Calculated properties

GaS, sheet, two layers, turned 180°, S over Ga / PBE+D3 / ionization potential: 6.01 eV
Sb2SSeTe, two-dimensional (2D) nanosheet, bilayer, parallel stacking, Te over Sb / PBE+D3 (remark: doubtful) / electron affinity χ: 5.54 eV